Computed values

Formula  Space group  Case  Functional  Remark  Result
Ag2In2Sn  Cm, no. 8  -1% (100) biaxial strain  PBE  doubtful: the k-mesh, or the interpolation on it, may be too coarse  D(E) averaged from about 0.2 eV below to about 0.2 eV above EF 0.391 states/eV per atom
ReRu  R-3m, no. 166  -  LDA  -  D(E) averaged from about 0.2 eV below to about 0.2 eV above EF 0.988 states/eV per atom; mean magnitude of the group velocity on the Fermi surface 5.707 10⁵ m/s